Computed values

r²SCAN predicts that intermetallic Sc3ZrFe8 in #160 has a d(log moment)/d(log volume) of 0.90 and a bulk modulus of 132 GPa.

r²SCAN predicts that intermetallic TiTa2W in #123 has a d(log moment)/d(log volume) of 4.80 and a bulk modulus of 195 GPa.

r²SCAN gives Ni2MnS4 in Imma a d(log moment)/d(log volume) of 2.21 and a bulk modulus of 81.9 GPa.

r²SCAN predicts that intermetallic FeIrAl2 in #139 has a d(log moment)/d(log volume) of 2.52 and a bulk modulus of 199 GPa.

r²SCAN gives intermetallic ScTi2Zn6 in #191 a d(log moment)/d(log volume) of 2.01 and a bulk modulus of 99.2 GPa.

r²SCAN predicts that NiRhPd4 in C2/m has a d(log moment)/d(log volume) of 1.42 and a bulk modulus of 187 GPa.

r²SCAN gives MnPd9Al2 in P4/mmm a d(log moment)/d(log volume) of 0.30 and a bulk modulus of 174 GPa.

r2SCAN+U predicts that the calcium lanthanum manganese oxide CaLa2Mn3O9 in #165 has a d(log moment)/d(log volume) of 0.40 and a bulk modulus of 181 GPa.